Crystal & Case & Method & Remark & Result \\
\hline
clean GaN(0001)-(2×2) with Ga adatoms & neutral Be atom on Ga's site, 1.05 nm² surface cell & rev-vdW-DF2//r2SCAN+rVV10 & r2SCAN+rVV10 missed its lab check; the polar slab has an unscreened field & segregation energy from the fifth atomic layer to an adatom's place (negative if favourable) 1.92 eV; segregation energy from the fifth atomic layer to the top atomic layer (a threefold site) (negative if favourable) -0.76 eV; ΔE$_{seg}$ from the 5th to the 3rd atomic layer (negative favours segregation) -0.19 eV \\
clean GaN(0001)-(2×2) with Ga adatoms & neutral Ge atom on Ga's site, 1.05 nm² surface cell & RPBE//r2SCAN+rVV10 & r2SCAN+rVV10 missed its lab check; the polar slab has an unscreened field & segregation energy from the fifth atomic layer to an adatom's place (negative if favourable) -1.48 eV; segregation energy from the fifth atomic layer to the top atomic layer (a threefold site) (negative if favourable) -0.50 eV; ΔE$_{seg}$ from the 5th to the 3rd atomic layer (negative favours segregation) -0.39 eV \\
clean GaN(0001)-2×2 with Ga adatoms, strained by −3.0% in its plane & neutral Al atom on Ga's site, 0.99 nm² cell & rev-vdW-DF2//r2SCAN+rVV10 & r2SCAN+rVV10 missed its lab check & segregation energy from the fifth atomic layer to an adatom's place (negative if favourable) 2.38 eV; segregation energy from the fifth atomic layer to the top atomic layer (a site that bears an adatom) (negative if favourable) 0.64 eV; segregation energy from the fifth atomic layer to the top atomic layer (a threefold site) (negative if favourable) 0.38 eV; ΔE$_{seg}$ from the 5th to the 3rd atomic layer (negative favours segregation) -0.07 eV \\
clean GaN(0001)-(2×2) with Ga adatoms & neutral Ca atom on Ga's site, 1.05 nm² surface cell & RPBE//r2SCAN+rVV10 & r2SCAN+rVV10 missed its lab check; includes a rearrangement of the surface; the dopant has lost some of that site's bonds; the polar slab has an unscreened field & segregation energy from the fifth atomic layer to an adatom's place (negative if favourable) -0.40 eV \\
clean (2×2)-reconstructed GaAs(111)B surface & neutral P atom on As's site, 1.66 nm² surface cell & HSE06-D3(BJ)//r2SCAN+rVV10 & r2SCAN+rVV10 missed its lab check & segregation energy from the fifth atomic layer to an adatom's place (negative if favourable) 0.25 eV; segregation energy from the fifth atomic layer to the top atomic layer (a site that bears an adatom) (negative if favourable) 0.04 eV; segregation energy from the fifth atomic layer to the top atomic layer (a threefold site) (negative if favourable) 0.18 eV; ΔE$_{seg}$ from the 5th to the 3rd atomic layer (negative favours segregation) -0.08 eV \\